Computed values

Compound	System	Method	Remark	Energy of the N-enriched interface relative to the stoichiometric one (N$_{2}$ reservoir at 0 K, no corrections) [eV per N added]
short-circuited metal-insulator-metal stack (metal: Pt(111), insulator: wurtzite AlN(0001))	8 cation planes thick, fcc Pt strained to fit the film, abrupt single-domain model, with 1/3 N added for each outermost cation at its top interface, polarized away from the top interface	LDA on r²SCAN+rVV10 geometries	not checked against measurements; an electrode reconstructed; an electrode reconstructed in the reference capacitor; includes any change in the interface's reconstruction	0.56
shorted FeCAP made of (001)-oriented Pca21 Hf$_{0.5}$Zr$_{0.5}$O$_{2}$ and (100)-oriented, oxygen-terminated IrO$_{2}$ electrodes	8 cation planes thick, ordered alloy, rutile IrO2 strained to fit the film, abrupt single-domain model, polarization counted from cubic fluorite, with 1/2 N added for each outermost cation at its top interface, polarized toward the top interface	PBEsol on r²SCAN+rVV10 geometries	not checked against measurements; the reference film became distorted at an interface; includes any change in the interface's reconstruction	1.52
short-circuited W(110)/ZrO$_{2}$(001)/W(110) capacitor with a polar Pca2_1 film	8 cation planes thick, bcc W strained to fit the film, abrupt single-domain model, polarization counted from cubic fluorite, with 1/2 N added for each outermost cation at its top interface, polarized toward the top interface	RPBE on r²SCAN+rVV10 geometries	not checked against measurements; includes any change in the interface's reconstruction	-1.47